With DFT-r2SCAN, we obtain for H at the Σ11 (113) symmetric tilt boundary about [1-10] in fcc Al (interstitial, 2.52 solute atoms/nm²) a minimum H–Al separation of 1.75 Å and an additional expansion perpendicular to the boundary plane vs. the clean boundary of 0.07 Å.